Computed values

DFT (PBEsol) gives V_{Be}⁰ (site 1 of 3) in Be3CdZn3S7 (R3m) (42-atom host supercell) (remark: doubtful: the moment doesn't fit the electron count, so bands are partly filled on this k-mesh) a net spin magnetic moment per cell of 1.661 μB and a highest spin moment of any atom of 0.212 μB.
BLYP predicts that Li_{W} in alpha-tungsten(VI) oxide (P4/ncc) (substituted fraction x = 1/8) (remark: doubtful: the moment doesn't fit the electron count, so bands are partly filled on this k-mesh) has a net spin magnetic moment per cell of 2.495 μB and a highest spin moment of any atom of 0.910 μB.
rVV10 predicts that I_{S} (site 2 of 3) in Sb4S3SeTe2 (R3m) (16.7% I-doped) (remark: doubtful) has a net spin magnetic moment per cell of 0.388 μB and a highest spin moment of any atom of 0.073 μB.
DFT (r2SCAN) gives Co_{Mg} in MgBi2O6 (P42/mnm) (substituted fraction x = 1/4) (remark: doubtful: the moment doesn't fit the electron count, so bands are partly filled on this k-mesh) a net spin magnetic moment per cell of 3.333 μB and a highest spin moment of any atom of 2.782 μB.
DFT (LDA) predicts that Ti substituting for Te in TeO3 (R-3c) (1 in 8) has a net spin magnetic moment per cell of 2 μB and a highest spin moment of any atom of 0.126 μB.
DFT (r2SCAN) predicts that Nb_{Ge} in Sr2GeO4 (strontium orthogermanate) (P21/c) (substituted fraction x = 1/4) has a net spin magnetic moment per cell of 0.999 μB and a highest spin moment of any atom of 0.625 μB.
r2SCAN+rVV10 predicts that V_{O}⁰ (next to 1 Ca, 1 Mn and 1 W) in double perovskite Ca2MnWO6 (40-atom host supercell) (remark: not the ground state; doubtful: the cells may be in different spin or electronic states, so their differences needn't come from the stated change) has a net spin magnetic moment per cell of 20 μB.
PBE0 predicts that Li_{i}⁰ in PbRuTeO6 (P312) (27-atom host supercell) has a net spin magnetic moment per cell of 5 μB and a highest spin moment of any atom of 1.360 μB.
DD-RSH-CAM predicts that Hg_{In} (site 1 of 4) in In4GaAl2N7 (Cm) (substituted fraction x = 1/8) (remark: doubtful) has a net spin magnetic moment per cell of 1 μB and a highest spin moment of any atom of 0.282 μB.
MS0 predicts that V_{In}⁰ (next to 3 P and 1 Sb) in In4P2AsSb (P3m1) (32-atom host supercell) (remark: doubtful: the moment doesn't fit the electron count, so bands are partly filled on this k-mesh) has a net spin magnetic moment per cell of 1.222 μB and a highest spin moment of any atom of 0.170 μB.
DFT (PBEsol) predicts that N_{O} (site 1 of 3) in MgLa2HfO6 (P21/c) (substituted fraction x = 1/24) has a net spin magnetic moment per cell of 1 μB and a highest spin moment of any atom of 0.615 μB.
r2SCAN+rVV10 gives Tl_{i}⁰ in CsTlBr2 (R-3m) (28-atom host supercell) a net spin magnetic moment per cell of 1 μB and a highest spin moment of any atom of 0.176 μB.
DFT (PBEsol) predicts that Sb_{Te} (site 4 of 6) in Mg2Cd5HgTe8 (Cm) (6.25% Sb-doped) (remark: doubtful: the moment doesn't fit the electron count, so bands are partly filled on this k-mesh) has a net spin magnetic moment per cell of 0.555 μB and a highest spin moment of any atom of 0.117 μB.
DFT (r2SCAN) predicts that substitutional zinc on the boron site in RaB<sub>2</sub>PbO<sub>6</sub> (#148) (site fraction 1/8) has a net spin magnetic moment per cell of 1 μB and a highest spin moment of any atom of 0.204 μB.
DFT (PBEsol) gives Ge_{Al} in FeAl2B2 (P4/mbm) (substituted fraction x = 1/16) (remark: doubtful) a net spin magnetic moment per cell of 1.654 μB.
DFT (PBEsol) gives O_{i}⁰ in Ba3HfFe2O9 (P-3m1) (30-atom host supercell) (remark: doubtful: the moment doesn't fit the electron count, so bands are partly filled on this k-mesh) a net spin magnetic moment per cell of 13.89 μB and a highest spin moment of any atom of 2.965 μB.